DD-r2SCAN gives a defect pair of a substitutional titanium impurity at the silicon site and a substitutional beryllium impurity at the silicon site in 4H-SiC (charge-state-specific ground-state geometry) (remark: not checked against measurements) an E(-/2-) - E_VBM of 1.27 eV, a pressure coefficient of ε(-1/-2) − EV of -3 meV/GPa and a pressure coefficient of the energy separation from the (-1/-2) level up to the CBM of 6 meV/GPa.
HSE06 gives a defect pair of the lithium interstitial and a substitutional carbon impurity at the oxygen site in α-quartz SiO2 (net magnetization 1 μB (q = +2), 2 μB (q = +1), metastable geometry for q = +1) (remark: one charge is never the lowest (negative U); the pair isn't bound at some charges) an E(2+/+) - E_VBM of 3.83 eV and an E_CBM - E(2+/+) of 3.99 eV.
DD-r2SCAN predicts that a defect pair of a substitutional magnesium impurity at the aluminum site and a substitutional hafnium impurity at the aluminum site in θ-Al2O3 in C2/m (charge-state-specific ground-state geometry) (remark: not checked against measurements) has an E(+/0) - E_VBM of 1.29 eV, a pressure coefficient of ε(+1/0) − EV of -9 meV/GPa and a pressure coefficient of the energy separation from the (+1/0) level up to the CBM of 54 meV/GPa.
r2SCAN with HSE06 band edges predicts that interstitial Ni in MgAl2O4 spinel in Fd-3m (remark: a lower state may be missing; less sure for a partly filled d or f shell; a charge may not be stable; the host's gap may be too narrow) has an E(0/2-) - E_VBM of 7.05 eV and an E_CBM - E(0/2-) of 0.13 eV.
r2SCAN with HSE06 band edges predicts that a substitutional rhodium impurity at the scandium site in cubic Sc2O3 in Ia-3 (8a site, CN = 6 (O), d_avg = 2.12 Å) (remark: less sure for a partly filled d or f shell; an unsure finite-size correction; the host's gap may be too narrow) has an E(2-/4-) - E_VBM of 5.18 eV and an E_CBM - E(2-/4-) of 0.52 eV.
r2SCAN gives a defect pair of substitutional tellurium and substitutional gold in diamond cubic Si (charge-state-specific ground-state geometry) (remark: the spin is unsure) an E(+/0) - E_VBM of 0.29 eV, a pressure coefficient of ε(+1/0) − EV of 1 meV/GPa and a pressure coefficient of the energy separation from the (+1/0) level up to the CBM of -19 meV/GPa.
r2SCAN+rVV10+SOC gives Ru on N's site in free-standing monolayer h-BN (remark: such values missed their lab check) an E(+/0) - E_VBM of 0.30 eV, a (+1/0) charge transition level relative to the vacuum level of -5.74 eV, an E(0/-) - E_VBM of 3.21 eV and a (0/-1) charge transition level relative to the vacuum level of -2.83 eV.
HSE06 gives the silicon interstitial in tetragonal GaAlSb2 in P-4m2 (atomically ordered alloy) (remark: a lower state may be missing; spin-orbit coupling matters here, and is left out; a charge may not be stable; this method missed its lab check) an E(0/-) - E_VBM of 1.04 eV and an E_CBM - E(0/-) of 0.06 eV.
HISS gives a substitutional nickel impurity at the boron site in cubic BAs in F-43m (M_tot = 2 μ_B at q = -1, M_tot = 1 μ_B at q = -2) (remark: this method missed its lab check) an E(-/2-) - E_VBM of 1.78 eV and an E_CBM - E(-/2-) of 0.36 eV.
r2SCAN+rVV10 with HSE06 band edges predicts that interstitial B in rhombohedral Bi2Se3 in R-3m (remark: a lower state may be missing; spin-orbit coupling matters here, and is left out; this method missed its lab check) has an E(3+/+) - E_VBM of 0.69 eV and an E_CBM - E(3+/+) of 0.12 eV.
r2SCAN+rVV10+SOC predicts that S-substitutional Si in freestanding ML GaS (remark: such values missed their lab check) has an E(0/-) - E_VBM of 1.75 eV, an E_CBM - E(0/-) of 1.05 eV, a (0/-1) charge transition level relative to the vacuum level of -4.74 eV, an E(-/2-) - E_VBM of 2.96 eV, an E_CBM - E(-/2-) of -0.16 eV and a (-1/-2) charge transition level relative to the vacuum level of -3.53 eV.
HISS gives a substitutional fluorine impurity at the oxygen site in alpha-quartz GeO2 in P3121 (net magnetization 1 μB (q = 0), 0 μB (q = -1), metastable geometry for q = 0) (remark: one charge is never the lowest (negative U); it has rearranged away from the named sites; this method missed its lab check) an E(0/-) - E_VBM of 4.54 eV and an E_CBM - E(0/-) of 2.38 eV.
rev-vdW-DF2 predicts that Ti adatom on free-standing monolayer TiS3 (remark: depends on the cell's size; a carrier spreads over the cell; the same atoms are lower as another defect; such values missed their lab check) has an E(+/0) - E_VBM of -0.01 eV, an E_CBM - E(+/0) of 0.31 eV and a (+1/0) charge transition level relative to the vacuum level of -5.59 eV.
HSE06 predicts that the oxygen self-interstitial in zincite (ZnO) (M_tot = 1 μ_B at q = +1, M_tot = 0 μ_B at q = 0) has an E(+/0) - E_VBM of 0.66 eV and an E_CBM - E(+/0) of 1.89 eV.
G0W0@r2SCAN + r2SCAN relaxation energies predicts that a substitutional niobium impurity at the boron site in monoclinic Al7BN8 in Cm (atomically ordered alloy) (remark: less sure for a partly filled d or f shell; the host's gap may be too narrow; not converged with the cell's size; not checked against measurements) has an E(2+/+) - E_VBM of 2.79 eV.
DD-r2SCAN gives Li on Ga's site next to Zn on Ga's site in β-Ga2O3 in C2/m (in its lowest form at each charge) (remark: the pair may not be bound; its two charges lie on unlike sites or axes; not checked against measurements) an E(-/2-) - E_VBM of 2.19 eV, a pressure coefficient of ε(-1/-2) − EV of -5 meV/GPa and a pressure coefficient of the energy separation from the (-1/-2) level up to the CBM of 50 meV/GPa.